Simulation summary

Crystal	Space group	Case	Functional	Remark	Square-wire resistivity at 295 K (5 nm wide) [μΩ cm]	Square-wire resistivity at 295 K (10 nm wide) [μΩ cm]	Square-wire resistivity at 295 K (20 nm wide) [μΩ cm]
Pt2MgCa2	Immm	(100) single crystal, in-plane transport perpendicular to [010], fully diffuse surface scattering (p = 0)	r²SCAN + a Boltzmann size-effect model	not checked against measurements; its bulk resistivity comes from a calculation that missed its lab check	40.7	26.6	19.3
B2 PdLu	-	(111) single crystal, in-plane transport perpendicular to [10-1], fully diffuse surface scattering (p = 0)	r²SCAN + a Boltzmann size-effect model	not checked against measurements; its bulk resistivity comes from a calculation that missed its lab check	26.5	16.7	11.9
L12 ScGa3	Pm-3m	(110) top surface, current along [001], single crystal with fully diffuse surfaces	r²SCAN + a Boltzmann size-effect model	not checked against measurements; its bulk resistivity comes from a calculation that missed its lab check	33.0	22.7	17.4
V	Im-3m	(110) top surface, current in that plane and perpendicular to [1-11], single crystal with fully diffuse surfaces	r²SCAN + a Boltzmann size-effect model	not checked against measurements; the mean free path is too short for Boltzmann transport to be reliable	35.9	32.5	31.0